Computed values

When TaNb2N4 in I4/mmm, #139 is calculated with PBEsol, the formation energy from the elements is -1.2 eV/atom.
We ran r2SCAN on Ca2Nd2TeSe3 in I4/mmm, #139 and found that its formation energy from the elements is -2.1 eV/atom.
In the lab, WOCl2 (phase not stated) shows a formation enthalpy of -648 kJ/mol (298 K). We ran r²SCAN+U+rVV10 on WOCl2 (tungsten oxydichloride) in Immm, #71 and found that its formation energy from the elements is -1.4 eV/atom.
When CsZnPbSb in I4/mmm, #139 is calculated with r²SCAN+rVV10, the formation energy from the elements is -0.3 eV/atom.
When Be2TiO4 in Cmce, #64 is calculated with r2SCAN, the formation energy from the elements is -3.0 eV/atom.
We ran r2SCAN on Ca2Tm3As3TeS in Cm and found that its formation energy from the elements is -1.8 eV/atom.
We ran r²SCAN+rVV10 on Cs2BaCdBi2 in Pmc21, #26 and found that its formation energy from the elements is -0.7 eV/atom.
We ran r2SCAN on Ni2(PO4)F in P21/c and found that its formation energy from the elements is -2.0 eV/atom.